Q: What does PET-OMAD-S+D3(BJ) (machine-learned potential) give for CBrN (space group #129) (at 0.5 gigapascals)?
A: The min. optical phonon freq. at Γ (imag. as negative) is 69.10 cm-1.

Task: estimate the GGA-PBEsol result for Sc4GaC2Sb (space group P-6m2).
Answer: min. optical phonon freq. at Γ (imag. as negative) 68.95 cm-1